Calculated properties

Within r²SCAN, an O atom (bonded to 4 In; 3.93 Å from the defect) at interstitial H (charge -1; as a hydroxyl; nearest metals Zn at 2.3 Å, In at 2.5 Å, Zn at 2.6 Å, In at 2.8 Å and In at 2.8 Å) in amorphous 2:1:3 indium-gallium-zinc oxide (remark: such values missed their lab check; a learned potential made the glass; it may ionize in a larger cell; metals trap two of the electrons, and in HSE06 such forms are almost never as stable as charge +1; the sign means little, as η is near 1) is found to have a ¹⁷O C_Q of 1.78 MHz and an asymmetry η_Q of the quadrupole coupling tensor of 1. An O atom (bonded to 2 Ga and 1 Zn; 3.53 Å from the defect) at interstitial H (charge -1; as a hydroxyl; nearest metals Ga at 2.4 Å, Zn at 2.6 Å, Zn at 2.7 Å, Zn at 3.1 Å and Ga at 3.2 Å) in amorphous Ga-Zn-O with Ga:Zn = 2:1 was studied in HSE06 on r²SCAN geometries (remark: such values missed their lab check; a learned potential made the glass; metals trap two of the electrons), where its ¹⁷O C_Q equals 6.18 MHz. An O atom (bonded to 2 In and 2 Zn; 3.19 Å from the defect) at interstitial H (charge -1; as a hydroxyl; nearest metals Zn at 2.5 Å, In at 2.8 Å, Zn at 2.9 Å, Zn at 3.1 Å and In at 3.1 Å) in amorphous In-Zn-O with In:Zn = 1:2 was studied in r²SCAN (remark: such values missed their lab check; a learned potential made the glass; it may ionize in a larger cell; metals trap two of the electrons, and in HSE06 such forms are almost never as stable as charge +1), where its ¹⁷O C_Q equals 2.18 MHz and its asymmetry η_Q of the quadrupole coupling tensor equals 0.76. An O atom (bonded to 1 In and 2 Ga at 1.85 to 2.16 Å) in amorphous In-Ga-Zn oxide (In:Ga:Zn = 2:3:1) (defect-free, quenched sample 7) was studied in HSE06 on r²SCAN geometries (remark: such values missed their lab check; a learned potential made the glass), where its ¹⁷O C_Q equals 5.66 MHz. An O atom (bonded to 3 Ga at 1.84 to 2.07 Å) in Ga₂O₃ in the amorphous state (defect-free, melt-quenched sample 7) was studied in r²SCAN (remark: such values missed their lab check; a learned potential made the glass), where its ¹⁷O C_Q equals 5.51 MHz and its asymmetry η_Q of the quadrupole coupling tensor equals 0.25. An O atom (bonded to 3 Ga; to 1 In and 3 Ga without the defect; 3.97 Å from the defect) at an O vacancy holding one H (charge -1; as H on metal; the missing O was bonded to 1 In, 1 Ga and 1 Zn; nearest metals Ga at 1.5 Å, In at 1.8 Å, Zn at 2.3 Å, In at 3.4 Å and Ga at 3.6 Å) in amorphous 1:4:1 indium-gallium-zinc oxide was studied in r²SCAN (remark: such values missed their lab check; a learned potential made the glass; metals trap two of the electrons, and in HSE06 such forms are almost never as stable as charge +1), where its ¹⁷O C_Q equals 4.27 MHz and its asymmetry η_Q of the quadrupole coupling tensor equals 0.07. An O atom (bonded to 4 Zn; 3.16 Å from the defect) at interstitial H (charge -1; as a hydroxyl; nearest metals Zn at 2.4 Å, In at 2.6 Å, In at 2.7 Å, Ga at 2.9 Å and Zn at 2.9 Å) in amorphous 1:1:2 indium-gallium-zinc oxide was studied in HSE06 on r²SCAN geometries (remark: such values missed their lab check; a learned potential made the glass; it may ionize in a larger cell; metals trap two of the electrons, and in HSE06 such forms are almost never as stable as charge +1; includes a lasting rearrangement of the glass), where its ¹⁷O C_Q equals -2.88 MHz. An O atom (bonded to 3 In and 1 Ga; 3.11 Å from the defect) at interstitial H (charge -1; as a hydroxyl; nearest metals In at 2.5 Å, In at 2.7 Å, In at 2.8 Å, Ga at 2.8 Å and Ga at 2.9 Å) in amorphous 10:1:1 indium-gallium-zinc oxide was studied in LAK on r²SCAN geometries (remark: such values missed their lab check; a learned potential made the glass; it may ionize in a larger cell; metals trap two of the electrons, and in HSE06 such forms are almost never as stable as charge +1), where its ¹⁷O C_Q equals -1.86 MHz. Within HSE06 on r²SCAN geometries, an O atom (bonded to 5 Zn at 1.94 to 2.26 Å) in amorphous Ga-Zn-O with Ga:Zn = 1:5 (defect-free, melt-quenched sample 7) (remark: such values missed their lab check; a learned potential made the glass) is found to have a ¹⁷O C_Q of 2.54 MHz. Within HSE06 on r²SCAN geometries, an O atom (bonded to 2 Ga and 2 Zn; 2.62 Å from the defect) at an O vacancy (charge +2; the missing O was bonded to 2 Ga and 1 Zn; nearest metals Ga at 1.6 Å, Ga at 2.0 Å, Zn at 2.0 Å, Zn at 3.0 Å and Zn at 3.4 Å) in amorphous Ga-Zn-O with Ga:Zn = 1:1 (remark: such values missed their lab check; a learned potential made the glass; includes a lasting rearrangement of the glass) is found to have a ¹⁷O C_Q of -4.14 MHz. Within r²SCAN, an O atom (bonded to 1 In, 1 Ga and 1 Zn; 2.72 Å from the defect) at an O vacancy (charge +2; the missing O was bonded to 1 In and 3 Zn; nearest metals Zn at 2.0 Å, Zn at 2.0 Å, In at 2.4 Å, Zn at 2.5 Å and Zn at 2.9 Å) in amorphous In-Ga-Zn oxide (In:Ga:Zn = 1:3:6) (remark: such values missed their lab check; a learned potential made the glass) is found to have a ¹⁷O C_Q of 4.11 MHz and an asymmetry η_Q of the quadrupole coupling tensor of 0.50. An O atom (bonded to 1 In and 2 Ga; 3.93 Å from the defect) at an O vacancy (charge +2; the missing O was bonded to 3 Ga; nearest metals Ga at 2.2 Å, Ga at 2.3 Å, Ga at 2.3 Å, Ga at 3.4 Å and In at 3.4 Å) in amorphous In-Ga-O with In:Ga = 1:5 was studied in r²SCAN (remark: such values missed their lab check; a learned potential made the glass), where its ¹⁷O C_Q equals 4.76 MHz and its asymmetry η_Q of the quadrupole coupling tensor equals 0.40. An O atom (bonded to 2 Ga and 2 Zn; 3.84 Å from the defect) at an O vacancy with one H 2.6 Å away (charge -1; as H on metal; the missing O was bonded to 2 In and 2 Zn; the metals nearest to the vacant site are In at 1.6 Å, In at 2.0 Å, Zn at 2.2 Å, Zn at 2.3 Å and Ga at 3.4 Å) in amorphous InGaZnO4 of low density (5.24 g/cm³) was studied in r²SCAN (remark: such values missed their lab check; a learned potential made the glass; metals trap two of the electrons, and in HSE06 such forms are almost never as stable as charge +1), where its ¹⁷O C_Q equals 3.74 MHz and its asymmetry η_Q of the quadrupole coupling tensor equals 0.72. Within r²SCAN, an O atom (bonded to 3 In at 2.06 to 2.16 Å) in amorphous 3:1:1 indium-gallium-zinc oxide (defect-free, melt-quenched sample 6) (remark: such values missed their lab check; a learned potential made the glass; the sign means little, as η is near 1) is found to have a ¹⁷O C_Q of 4.10 MHz and an asymmetry η_Q of the quadrupole coupling tensor of 0.94. An O atom (bonded to 1 In, 1 Ga and 1 Zn; 3.07 Å from the defect) at an O vacancy holding one H (charge +1; as H on metal; the missing O was bonded to 1 Ga and 3 Zn; nearest metals Ga at 1.8 Å, Zn at 2.1 Å, Zn at 2.4 Å, Zn at 2.5 Å and In at 3.2 Å) in amorphous 3:2:1 indium-gallium-zinc oxide was studied in r²SCAN (remark: such values missed their lab check; a learned potential made the glass), where its ¹⁷O C_Q equals 3.63 MHz and its asymmetry η_Q of the quadrupole coupling tensor equals 0.82. Within HSE06 on r²SCAN geometries, an O atom (bonded to 1 In and 2 Ga; 2.57 Å from the defect) at an O vacancy holding one H (charge -1; as H on metal; the missing O was bonded to 3 Ga; nearest metals Ga at 1.9 Å, Ga at 2.2 Å, Ga at 2.5 Å, Ga at 2.5 Å and Ga at 2.9 Å) in amorphous In-Ga-O with In:Ga = 1:2 (remark: such values missed their lab check; a learned potential made the glass; metals trap two of the electrons, and in HSE06 such forms are almost never as stable as charge +1; includes a lasting rearrangement of the glass) is found to have a ¹⁷O C_Q of 4.53 MHz. Within r²SCAN, an O atom (bonded to 2 In and 1 Zn; 3.30 Å from the defect) at an O vacancy (charge 0; the missing O was bonded to 3 In and 1 Zn; nearest metals In at 1.6 Å, In at 2.1 Å, In at 2.4 Å, Zn at 2.7 Å and In at 3.7 Å) in amorphous In-Zn-O with In:Zn = 2:1 (remark: such values missed their lab check; a learned potential made the glass; it may ionize in a larger cell) is found to have a ¹⁷O C_Q of 5.11 MHz and an asymmetry η_Q of the quadrupole coupling tensor of 0.47. Within HSE06 on r²SCAN geometries, an O atom (bonded to 3 Ga at 1.86 to 1.98 Å) in amorphous Ga-Zn-O with Ga:Zn = 5:1 (defect-free, melt-quenched sample 3) (remark: such values missed their lab check; a learned potential made the glass; the sign means little, as η is near 1) is found to have a ¹⁷O C_Q of 5.14 MHz. An O atom (bonded to 2 In and 2 Zn; 3.83 Å from the defect) at interstitial H (charge +1; as a hydroxyl; nearest metals Zn at 2.3 Å, Zn at 2.4 Å, In at 2.6 Å, In at 2.8 Å and In at 2.9 Å) in amorphous In-Zn-O with In:Zn = 1:3 was studied in r²SCAN (remark: such values missed their lab check; a learned potential made the glass), where its ¹⁷O C_Q equals -1.49 MHz and its asymmetry η_Q of the quadrupole coupling tensor equals 0.50. Within r²SCAN, an O atom (bonded to 3 In and 1 Zn; 3.13 Å from the defect) at an O vacancy (charge 0; the missing O was bonded to 3 In and 1 Zn; nearest metals Zn at 1.6 Å, In at 2.0 Å, In at 2.0 Å, In at 2.9 Å and In at 3.1 Å) in amorphous In-Zn-O with In:Zn = 1:1 (remark: such values missed their lab check; a learned potential made the glass) is found to have a ¹⁷O C_Q of -0.78 MHz and an asymmetry η_Q of the quadrupole coupling tensor of 0.63. An O atom (bonded to 3 In and 1 Zn at 2.08 to 2.32 Å) in amorphous In-Zn oxide (In:Zn = 5:1) (defect-free, quenched sample 7) was studied in r²SCAN (remark: such values missed their lab check; a learned potential made the glass), where its ¹⁷O C_Q equals 1.82 MHz and its asymmetry η_Q of the quadrupole coupling tensor equals 0.85. An O atom (bonded to 1 In and 3 Zn; 2.67 Å from the defect) at interstitial H (charge -1; as H on metal; nearest metals Zn at 1.6 Å, Zn at 1.8 Å, Zn at 2.2 Å, Zn at 3.3 Å and Zn at 3.3 Å) in amorphous In-Zn oxide (In:Zn = 1:5) was studied in LAK on r²SCAN geometries (remark: such values missed their lab check; a learned potential made the glass; usually not the lowest form at this charge; includes a lasting rearrangement of the glass), where its ¹⁷O C_Q equals -2.90 MHz. An O atom (bonded to 4 In at 2.16 to 2.23 Å) (the lower in coupling of 2 such) in amorphous In2O3 (defect-free, quenched sample 7) was studied in HSE06 on r²SCAN geometries (remark: such values missed their lab check; a learned potential made the glass), where its ¹⁷O C_Q equals 1.79 MHz. An O atom (bonded to 2 Ga and 1 Zn; 2.73 Å from the defect) at an O vacancy with one H 2.3 Å away (charge -1; as H on metal; the missing O was bonded to 1 In, 2 Ga and 1 Zn; the metals nearest to the vacant site are Ga at 1.6 Å, In at 1.7 Å, Ga at 2.5 Å, Zn at 2.6 Å and In at 3.7 Å) in amorphous 1:2:1 indium-gallium-zinc oxide was studied in HSE06 on r²SCAN geometries (remark: such values missed their lab check; a learned potential made the glass; metals trap two of the electrons, and in HSE06 such forms are almost never as stable as charge +1), where its ¹⁷O C_Q equals 5.34 MHz.